Q: What does B3LYP-D4/C-PCM give for the second transition state in the aqueous cleavage of the Si-O bond of Si(CH(CH3)2)(OH)2-OSiH3 (a cluster model of a low-k film or a silane's monolayer) by HF2⁻ (3 further explicit waters, etchant at 1 mol/L, associative path; at this point: Si-O breaks and H transfer)?
A: The Si-O distance (bond to the leaving group) is 1.944 Å and the magnitude of the imaginary frequency is 125 cm-1.

Task: estimate the B3LYP-D4/C-PCM result for the intermediate in the aqueous cleavage of the Si-O bond of Si(OH)2F-OSiH3 (a cluster model of SiO2) by HF2⁻ (3 further explicit waters, etchant at 1 mol/L, associative path; at this point: adduct).
Answer: Si-O distance (bond to the leaving group) 1.662 Å